Bi2Se3 (No. 167), point defect Bi_Se^0, 30-atom cell | DFT (LDA) (remark: doubtful) | net spin magnetic moment per cell: 0.317 μ_B | maximum local spin moment: 0.134 μ_B
BaSiP2O8 (C2/m), Br substituting for O (4-fold site), 1 in 24 | r2SCAN+rVV10 | net spin magnetic moment per cell: 1 μ_B | maximum local spin moment: 0.202 μ_B
chalcopyrite-type CuPN2, point defect Nb_Cu, 1 in 10 | AM05 | net spin magnetic moment per cell: 3.926 μ_B | maximum local spin moment: 2.211 μ_B
GeSi7 (No. 115), point defect V_Ge^0, 64-atom cell | DFT-r2SCAN (remark: doubtful) | net spin magnetic moment per cell: 0.250 μ_B | maximum local spin moment: 0.021 μ_B
Ba3SiO5 (No. 140), point defect Be_Si, 1 in 4 | DFT-PBEsol | net spin magnetic moment per cell: 2 μ_B | maximum local spin moment: 0.253 μ_B
Cu2SiTe3 (Cc), I substituting for Te (site 3 of 3), 1 in 18 | DFT-r2SCAN | net spin magnetic moment per cell: 1 μ_B | maximum local spin moment: 0.223 μ_B
CrPO5 (No. 9), point defect W_Cr, 1 in 4 | WC | net spin magnetic moment per cell: 4 μ_B | maximum local spin moment: 1.761 μ_B
CrMnSe4, point defect Mn_Cr^0 in a sheet, 36-atom cell | DFT-HSE06 | net spin magnetic moment per cell: 32 μ_B | maximum local spin moment: 3.628 μ_B
GaAl3As4 (No. 156), point defect V_Al^0 (site 5 of 6), 64-atom cell | DFT-PBEsol (remark: doubtful) | net spin magnetic moment per cell: 1.036 μ_B
Sn2S3Se (No. 8), point defect As_S (site 3 of 3), 5.56% As | r2SCAN+D3(BJ) | net spin magnetic moment per cell: 0.999 μ_B | maximum local spin moment: 0.256 μ_B
MgZn3Se4 (I-42m), Ag substituting for Zn (site 1 of 2), 1 in 12 | r2SCAN+D3(BJ) (remark: doubtful: the k-mesh, or the interpolation on it, may be too coarse) | net spin magnetic moment per cell: 0.333 μ_B | maximum local spin moment: 0.056 μ_B
stannite-type Ag2ZnSnS4, point defect Mg_Sn, 1 in 4 | DFT-HSE06 (remark: doubtful) | net spin magnetic moment per cell: 2 μ_B
Ag2CdP2S6, neutral P-on-S antisite in a sheet, 33-atom cell | vdW-DF2 | net spin magnetic moment per cell: 1 μ_B | maximum local spin moment: 0.303 μ_B
SrAgTeF (No. 129), point defect P_Te, 1 in 8 | DFT-HSE06 (remark: doubtful) | net spin magnetic moment per cell: 1 μ_B
CdCN2 (R-3m), Ge substituting for N, 3.85% Ge | DFT-PBEsol | net spin magnetic moment per cell: 0.999 μ_B | maximum local spin moment: 0.072 μ_B
ZrSSe (No. 156), point defect As_Se (site 4 of 4), 25% As | RS-DDH (remark: doubtful) | net spin magnetic moment per cell: 0.360 μ_B | maximum local spin moment: 0.137 μ_B
ilmenite-type NiTiO3, point defect Ba_Ti, 1 in 8 | r2SCAN-L (remark: not the ground state) | net spin magnetic moment per cell: 14 μ_B | maximum local spin moment: 1.578 μ_B
monoclinic Ga2S3 (Cc), Sb substituting for S (site 1 of 3), 1 in 24 | AM05 | net spin magnetic moment per cell: 0.998 μ_B | maximum local spin moment: 0.267 μ_B
ReSTe (No. 119), point defect Co_Re, 1 in 8 | PBEsol+SOC (remark: doubtful: the moment doesn't fit the electron count, so bands are partly filled on this k-mesh) | net spin magnetic moment per cell: 1.172 μ_B | maximum local spin moment: 0.762 μ_B | magnitude of the largest atomic orbital magnetic moment: 0.014 μ_B
hafnon (HfSiO4), point defect Zn_Si, 1 in 8 | r2SCAN+rVV10 | net spin magnetic moment per cell: 2 μ_B | maximum local spin moment: 0.321 μ_B
Bi2O2Se (No. 139), point defect Cd_Bi, 1 in 10 | DFT-r2SCAN (remark: doubtful) | net spin magnetic moment per cell: 1 μ_B
Mg2SeTe (No. 8), point defect As_Se (site 2 of 2), 1 in 12 | DFT-PBEsol | net spin magnetic moment per cell: 1 μ_B | maximum local spin moment: 0.373 μ_B
Pb3O4 (No. 55), point defect Cu_Pb (site 2 of 2), 1 in 12 | DFT-r2SCAN | net spin magnetic moment per cell: 1 μ_B | maximum local spin moment: 0.620 μ_B
Mg5ZnO6 (No. 146), point defect Ag_Mg (site 3 of 3), 1 in 20 | MS1 | net spin magnetic moment per cell: 0.998 μ_B | maximum local spin moment: 0.390 μ_B